Simulation summary

SbVSe4 (#187), spins alternating (10-10) planes | SCAN | electronic density of states near the Fermi level (within about 0.4 eV): 0.504 states/eV per atom | maximum atom-resolved spin moment: 0.871 μ_B
ScBN2 (#189) | rev-vdW-DF2 (remark: doubtful) | electronic density of states near the Fermi level (within about 0.4 eV): 0.099 states/eV per atom
HfW3Mo2N6 (#12), -3.6% biaxial strain in the (001) plane, other dimensions held | DFT-PBE | electronic density of states near the Fermi level (within about 0.4 eV): 0.360 states/eV per atom | strain energy per atom: 74.82 meV per atom | mean in-plane stress (negative in compression): -33.86 GPa
Ba2Sr2Sn3Si5 (#8) | DFT-r2SCAN | electronic density of states near the Fermi level (within about 0.4 eV): 0.163 states/eV per atom
InAuO (Cmme) | DFT-PBE | electronic density of states near the Fermi level (within about 0.4 eV): 0.117 states/eV per atom
Co4Hf4Ge7 (I4/mmm) | DFT-PBE (remark: doubtful: the average over energy may be far from the value at the Fermi level itself, and can even change the other way) | electronic density of states near the Fermi level (within about 0.4 eV): 0.559 states/eV per atom
Ti4Nb2C3N3 (#6), +0.8% biaxial strain in the (001) plane | MS2 | electronic density of states near the Fermi level (within about 0.4 eV): 0.320 states/eV per atom
InNaO (#123) | DFT-r2SCAN | electronic density of states near the Fermi level (within about 0.4 eV): 0.209 states/eV per atom